First-principles data

crystal & symmetry & system & method & remark & configurational energy relative to the ordered P-6m2 structure containing 50% unlike pairs [meV atom⁻¹] \\
\hline
ordered Hf0.5Zr0.5CuGa & P-6m2 & P-6m2 order with 25% unlike pairs & r2SCAN meta-GGA & doubtful: the cells may differ in a second way, such as a distortion that only some of them made, so their differences needn't come from the stated change & -13.02 \\